Calculated properties

AuCuAl intermetallic [Ama2, no. 40], neutral Cu vacancy (V_Cu), 36-atom supercell by GGA-PBEsol -> density of states within about 0.4 eV of the Fermi energy 0.270 states/eV per atom
WSnS4 [Cm], Ta substituting for W, 1 in 6 by rVV10 -> density of states within about 0.4 eV of the Fermi energy 0.413 states/eV per atom
Sc2CS [P63/mmc] by MS-B86bl -> density of states within about 0.4 eV of the Fermi energy 0.056 states/eV per atom
FeSi-type PtAl, Mn incorporated on the Pt sublattice (Mn_Pt), 1-in-16 replacement by BEEF-vdW -> density of states within about 0.4 eV of the Fermi energy 0.239 states/eV per atom, electron spin polarization in an energy window around E_F -35.98 %, total spin moment m_s of the cell 3.767 μB, maximum site-projected spin moment 3.255 μB
Hf2MnIr intermetallic [Fm-3m, no. 225], neutral Mn vacancy (V_Mn), 32-atom supercell by AM05 -> density of states within about 0.4 eV of the Fermi energy 0.397 states/eV per atom
ZrTi4Ir [C2/m], Mo substituting for Ti (13-fold site), 1 in 24 by BEEF-vdW -> density of states within about 0.4 eV of the Fermi energy 1.162 states/eV per atom
Hf3Rh2NiGa3 intermetallic [P31m, no. 157], neutral Rh vacancy (V_Rh), 27-atom supercell by vdW-DF3-opt1 -> density of states within about 0.4 eV of the Fermi energy 0.549 states/eV per atom
platinum copper phosphide (Pt5CuP) [P4/mmm, no. 123], neutral Cu-on-Pt antisite (Cu_Pt) (11-fold site), 28-atom supercell by HSE -> density of states within about 0.4 eV of the Fermi energy 0.509 states/eV per atom
Ga3BN2As2 [Cm, no. 8], neutral Ga vacancy (V_Ga) (site 2 of 3), 32-atom supercell by r²SCAN -> density of states within about 0.4 eV of the Fermi energy 0.183 states/eV per atom
Ta2RuCoNi4 intermetallic [Cmmm, no. 65] by r²SCAN -> density of states within about 0.4 eV of the Fermi energy 0.608 states/eV per atom, isotropic shear modulus μ (Hill approximation) 124.5 GPa, Hill-averaged Young's modulus 321.2 GPa, mixing enthalpy with respect to Cmmm Ta2RuCo5 and Cmmm Ta2RuNi5 -10.86 meV per atom, polycrystalline Poisson's ratio ν (Hill average) 0.291, polycrystalline P-wave velocity 5.764 km s⁻¹
MgGdAg [P31m], Hf substituting for Gd, 1 in 9 by HISS (remark: not the ground state) -> density of states within about 0.4 eV of the Fermi energy 0.584 states/eV per atom, electron spin polarization in an energy window around E_F 1.13 %, total spin moment m_s of the cell 63.78 μB, maximum site-projected spin moment 7.371 μB
Sc3TiIr4 [P4/mmm], neutral Ti vacancy, 32-atom cell by r2SCAN+SOC -> density of states within about 0.4 eV of the Fermi energy 0.329 states/eV per atom
TaW2Mo5 [I4/mmm], Zr substituting for W, 1 in 8 by r2SCAN+SOC -> density of states within about 0.4 eV of the Fermi energy 0.457 states/eV per atom
β-W-type Nb3In, vanadium incorporated on the In sublattice, 12.5% V-doped by GGA-PBEsol -> density of states within about 0.4 eV of the Fermi energy 1.184 states/eV per atom
magnesium aluminum germanide (Mg4Al7Ge) [C2, no. 5], middle pair by GGA-PBEsol -> density of states within about 0.4 eV of the Fermi energy 0.431 states/eV per atom
Sc4IrPt2Zn intermetallic [R-3m, no. 166], Mg incorporated on the Sc sublattice (Mg_Sc) (8-fold site), 1-in-16 replacement by r²SCAN -> density of states within about 0.4 eV of the Fermi energy 0.464 states/eV per atom
Ta2Ru3In intermetallic [P4/mmm, no. 123] by TASK -> density of states within about 0.4 eV of the Fermi energy 0.715 states/eV per atom
Zr3TiRh4 intermetallic [P4/mmm, no. 123], Hf incorporated on the Zr sublattice (Hf_Zr) (12-fold site), 1-in-12 replacement by r²SCAN -> density of states within about 0.4 eV of the Fermi energy 0.945 states/eV per atom
magnesium indium vanadium oxide (MgIn2VO6) [R3, no. 146], neutral vanadium-on-Mg antisite, 40-atom supercell by HSE -> density of states within about 0.4 eV of the Fermi energy 0.057 states/eV per atom, electron spin polarization in an energy window around E_F 99.89 %, total spin moment m_s of the cell 7 μB, maximum site-projected spin moment 1.638 μB
La2Ag3InAl4 intermetallic [P-4m2, no. 115], Au incorporated on the Ag sublattice (Au_Ag) (5-fold site), 1-in-12 replacement by r²SCAN -> density of states within about 0.4 eV of the Fermi energy 0.424 states/eV per atom
NbAu2 intermetallic [P6/mmm, no. 191], Y incorporated on the Nb sublattice (Y_Nb), 1-in-9 replacement by HSEsol -> density of states within about 0.4 eV of the Fermi energy 0.240 states/eV per atom
Nb2WCo9 [P4/mmm] by HSE -> density of states within about 0.4 eV of the Fermi energy 0.496 states/eV per atom
L12 TiRh3, Pd incorporated on the Rh sublattice (Pd_Rh), 1-in-24 replacement by HSE -> density of states within about 0.4 eV of the Fermi energy 0.564 states/eV per atom
HfTi6SiC4 [P-6m2, no. 187] by HSE -> density of states within about 0.4 eV of the Fermi energy 0.320 states/eV per atom